First-principles data

GGA-PBEsol gives ordered C-for-Si substitution (1 per 16 Si sites) in Si [Fd-3m] (neutral Si15C supercell, space group F-43m, uniaxial tension along [111], all other stress components relaxed) (remark: the structure may change to another form before the highest stress) a true stress at 11.9% elongation of 14.9 GPa, a true stress at 12.5% elongation of 14.7 GPa, a true stress at 13.8% elongation of 15.2 GPa, a true stress at 15% elongation of 15.8 GPa, a true stress at 17.5% elongation of 16.6 GPa and a true stress at 20% elongation of 16.5 GPa.
GGA-PBEsol predicts that RuAl [Pm-3m] (under a constant hydrostatic pressure of 8 GPa, in tension along [111], other stresses relaxed, stress and strain counted from the hydrostatic state) (remark: past the first instability in r2SCAN) has a true stress at 30% elongation of 27.5 GPa.